Q: What does HSE06 on r²SCAN geometries give for an In atom (bonded to 6 O; to 7 O without the defect; 2.62 Å from the defect) at interstitial H (charge -1; as a hydroxyl; nearest metals Ga at 2.3 Å, Ga at 2.6 Å, In at 2.6 Å, Ga at 2.6 Å and In at 2.7 Å) in amorphous In-Ga oxide (In:Ga = 1:1) (remark: such values missed their lab check, which had only other elements; a learned potential made the glass; metals trap two of the electrons, and in HSE06 such forms are almost never as stable as charge +1; includes a lasting rearrangement of the glass)?
A: The C_Q(¹¹⁵In) is -191 MHz.